DFT results

Formula; Symmetry; System; Method; Remark; Result
W3TiN4; Imm2; neutral native N interstitial (N_i), supercell of 32 atoms; PBEsol; -; DOS within ~0.4 eV of E_F 0.338 states/eV per atom
Na; Im-3m; Cd substituting for Na, 1 in 32; MS-B86bl; -; DOS within ~0.4 eV of E_F 0.480 states/eV per atom
Ir3Ru; P63/mmc; Mn-on-Ru substitution (Mn_Ru), 1/6 substitution; HSE06; -; "DOS within ~0.4 eV of E_F 0.786 states/eV per atom; DOS spin polarization near E_F -4.79 %; net μ_spin per cell 1.549 Bohr magnetons; maximum local spin moment 4.132 Bohr magnetons"
Pt3CdMgSi; R3m; -; PBEsol; doubtful: the average over energy may be far from the value at the Fermi level itself, and can even change the other way; DOS within ~0.4 eV of E_F 0.262 states/eV per atom